DFT-PBE run on Ba2CdB6O12 (space group R-3), shear strain of +3% between the [1-100] and [0001] directions finished: total energy per atom referenced to zero strain = 0.381 meV/atom, τ_shear = 0.322 GPa
MACE-MPA-0+D3(BJ) (machine-learned potential) run on ordered In0.25Ga0.75Te (space group P3m1), (0001) plane strained biaxially by +1% finished: total energy per atom referenced to zero strain = 1.558 meV/atom, direction-averaged in-plane stress σip (positive for tension) = 0.800 GPa